Formula	Space group	Case	Theory	Remark	N(E) within ~0.4 eV of EF [states/eV per atom]
cubic Laves phase Be2Cu	-	substitutional palladium impurity at the copper site (Pd(Cu)), 12.5% Pd doping	BLYP	-	0.175
hcp In	-	cadmium at a substitutional site (Cd(In)), 6.25% Cd doping	WC	-	0.440
tetragonal AlGaAs2	P4/mmm	-	RPBE	-	0.474
hexagonal Sc6CdIn	P-6m2	-	DFT-r2SCAN	doubtful	1.238
hexagonal WMoRu6	P-6m2	-	rVV10	-	1.009
jacutingaite (Pt2HgSe3)	-	substitutional gold impurity at the platinum site (Au(Pt)) (6-fold site), 12.5% Au doping	DFT (LDA)	-	0.216
trigonal TiSi2TaC4	P3m1	substitutional aluminum impurity at the silicon site (Al(Si)) (site 1 of 2), 25% Al doping	DFT-r2SCAN	-	0.279
α-SnO	P4/nmm	-	r2SCAN+D3(BJ)	-	0.038
RuWO5	Amm2	-	DFT-r2SCAN	-	0.243
hexagonal MoN	P63/mmc	-	LAK	-	0.374
monoclinic ZrSnS2Se2	Pm	neutral sulfur vacancy (V(S)) (next to 1 Sn and 2 Zr), 24-atom simulation cell	r2SCAN+rVV10	doubtful	0.177
tetragonal La2CuAl7	P4mm	substitutional barium impurity at the lanthanum site (Ba(La)) (next to 16 Al), 10% Ba doping	DFT-PBEsol	-	0.344
HfSnS2Se2	-	substitutional antimony impurity at the tin site (Sb(Sn)) in a sheet, 16.7% Sb doping	PW91	doubtful	0.143
tetragonal Y2InCu	P4/mmm	-	r2SCAN+SOC	-	0.725
orthorhombic AgCuAl	Imm2	neutral aluminum vacancy (V(Al)), 27-atom simulation cell	DFT (LDA)	-	0.262
rhombohedral InGaAsSb	R3m	neutral antimony-on-gallium antisite (Sb(Ga)), 52-atom simulation cell	DFT (LDA)	-	0.136